We ran optB88-vdW on CsKNa₂Te₂ (I4̄m2) (remark: doubtful: it includes the strain energy of another functional's geometry) and found that its ΔE relative to the P4mm configuration is -4.018 meV atom⁻¹.
When LuScNb₂Si₂ (P2₁/m) is calculated with r2SCAN+SOC (remark: doubtful: it includes the strain energy of another functional's geometry), the ΔE relative to the P4mm configuration is -4.045 meV atom⁻¹.